Simulation summary

## gadolinium niobium oxide Gd3NbO7 (C2221, no. 20)
PBEsol results
static k value: 30.4

## copper iron selenide (CuFeSe2) (P-42m, no. 111)
r2SCAN and PBEsol+U results
static k value: 18.8

## sodium trithiophosphate (Na3POS3) (Cmc21, no. 36)
r2SCAN results
static k value: 7.8

## calcium nickel oxide Ca4NiO6 (R-3c, no. 167)
r2SCAN+U results
static k value: 15.8

## silver hexafluoroarsenate (AgAsF6) (R-3, no. 148)
r2SCAN results
static k value: 4.8

## BaMg2Bi2 intermetallic (P-3m1, no. 164)
r2SCAN and r2SCAN+rVV10 results
static k value: 16.0

## Cu2ZnZrS4 (I-42m)
r2SCAN results
static k value: 11.2

## SrAg2SnS4 (I222)
r2SCAN results
static k value: 14.3

## AgZnPS4 (Pna21, no. 33)
r2SCAN results
static k value: 8.6

## selenium dioxide (SeO2) (P212121, no. 19)
r2SCAN and r2SCAN+rVV10 results
static k value: 10.3

## barium yttrium silver sulfide BaYAgS3 (Cmcm, no. 63)
r2SCAN results
static k value: 15.9

## vanadium(V) oxide (V2O5) (Pnma, no. 62)
r2SCAN and r2SCAN+rVV10 results
static k value: 7.3
measured: V2O5 (Pmmn): static permittivity 13.8

## ZnAlBS4 (I-4)
r2SCAN results
static k value: 7.7

## C7H5NdO7S (P-1, no. 2)
r2SCAN and r2SCAN+rVV10 results
static k value: 5.7

## Gd5Y3O12 (I212121)
r2SCAN and HSE06 results
static k value: 13.4

## K4Re2OCl10 (I4/mmm, no. 139)
r2SCAN+rVV10 and HSE06 results
static k value: 6.7

## beryllium antimonide BeSb2 (C2/c, no. 15)
r2SCAN and r2SCAN+rVV10 results
static k value: 15.0

## GaAsO3 (Cm, no. 8)
r2SCAN results
static k value: 9.1

## cesium cobalt sulfide Cs2CoS2 (Ibam, no. 72)
r2SCAN+rVV10 and HSE06 results
static k value: 7.6

## WO(PO4) (Pna21)
r2SCAN+U and HSE06 results
static k value: 11.6

## InAsS3 (Cmc21, no. 36)
r2SCAN and r2SCAN+rVV10 results
static k value: 40.5

## calcium metaborate(I)
r2SCAN results
static k value: 7.3

## calcium chromium ruthenium oxide Ca2CrRuO6 (C2/m, no. 12)
r2SCAN+U and HSE06 results
static k value: 24.8

## β-rhenium tetrachloride
r2SCAN+rVV10 and HSE06 results
static k value: 5.7

## orthorhombic lanthanum indate (Pnma, no. 62)
r2SCAN results
static k value: 24.6
measured: static permittivity 39 (perovskite)

## delafossite CuScO2 (R-3m)
r2SCAN results
static k value: 12.5

## cobalt rhodite (CoRh2O4) (Fd-3m, no. 227)
r2SCAN+U and HSE06 results
static k value: 10.1

## ZnNiSi2O6 (C2/c, no. 15)
r2SCAN+U and HSE06 results
static k value: 7.1

## Cs2Ba2(CO3)3 (I213)
r2SCAN results
static k value: 7.9

## barium hexafluorophosphate (Ba(PF6)2) (P1, no. 1)
r2SCAN and r2SCAN+rVV10 results
static k value: 4.6

## mercury beryllium telluride HgBeTe2 (Cm, no. 8)
r2SCAN and r2SCAN+rVV10 results
static k value: 14.5

## YCrSeO6 (P-31c, no. 163)
r2SCAN+U and HSE06 results
static k value: 13.1